{"compound": "monoclinic Bi2 Ce1 K3 S6", "space_group": "C2/m", "method": "r2SCAN+rVV10", "spacing between the uppermost valence band and the next one of like spin [eV]": 1.69, "absolute energy difference between the majority- and minority-spin VBMs [eV]": 1.71}
{"compound": "monoclinic Cs2 Er2 Np1 Se6", "space_group": "C2/m", "method": "r2SCAN+rVV10", "spacing between the uppermost valence band and the next one of like spin [eV]": 0.01}
{"compound": "monoclinic F3 Fe1 H9 N3", "space_group": "P2_1/c", "method": "r2SCAN+U+rVV10", "spacing between the uppermost valence band and the next one of like spin [eV]": 0.04}
{"compound": "TcH3C2O2Cl2", "space_group": "P-1", "method": "r2SCAN+rVV10", "spacing between the uppermost valence band and the next one of like spin [eV]": 0.01}
{"compound": "triclinic F6 Pd1 Sc1", "space_group": "P-1", "method": "r2SCAN meta-GGA", "spacing between the uppermost valence band and the next one of like spin [eV]": 0.92}
{"compound": "SrRuO3", "space_group": "Cmcm", "method": "r2SCAN meta-GGA", "spacing between the uppermost valence band and the next one of like spin [eV]": 0.00}
{"compound": "Rb2NaPuO4", "space_group": "P2/m", "method": "r2SCAN meta-GGA", "spacing between the uppermost valence band and the next one of like spin [eV]": 0.11}
{"compound": "tetragonal Ac2 Mn1 Ra1 S5", "space_group": "I4/mcm", "method": "r2SCAN+rVV10", "spacing between the uppermost valence band and the next one of like spin [eV]": 0.00}
{"compound": "tetragonal barium manganese fluoride", "space_group": "I4_1/amd", "method": "r2SCAN+U", "spacing between the uppermost valence band and the next one of like spin [eV]": 0.00}
{"compound": "trigonal Ca1 Eu3 Nb2 O9", "space_group": "P-3m1", "method": "r2SCAN meta-GGA", "spacing between the uppermost valence band and the next one of like spin [eV]": 0.00}
{"compound": "tetragonal Cu1 F4 Tl2", "space_group": "I4/mmm", "method": "r2SCAN meta-GGA", "spacing between the uppermost valence band and the next one of like spin [eV]": 0.85}
{"compound": "triclinic F5 Mn6 O7", "space_group": "P1", "method": "r2SCAN+U", "spacing between the uppermost valence band and the next one of like spin [eV]": 0.01}
{"compound": "K2VCl4F2", "space_group": "C2/m", "method": "r2SCAN+U", "spacing between the uppermost valence band and the next one of like spin [eV]": 0.10}
{"compound": "cubic Ag1 Am1 Br6 Fr2", "space_group": "Fm-3m", "method": "r2SCAN+rVV10", "spacing between the uppermost valence band and the next one of like spin [eV]": 0.00}
{"compound": "rhombohedral Cl8 Co2 Rb1 Sb1", "space_group": "R-3", "method": "r2SCAN+U+rVV10", "spacing between the uppermost valence band and the next one of like spin [eV]": 0.08}
{"compound": "orthorhombic Ce4 Cl3 N1 S3", "space_group": "Cmc2_1", "method": "r2SCAN meta-GGA", "spacing between the uppermost valence band and the next one of like spin [eV]": 0.00, "absolute energy difference between the majority- and minority-spin VBMs [eV]": 0.05}